DFT results

We ran DFT-PBEsol on Cu4P4As7N (P1) and found that its CuPN2–CuPAs2 mixing energy (I-42d endmembers as reference) is 87.82 meV per atom.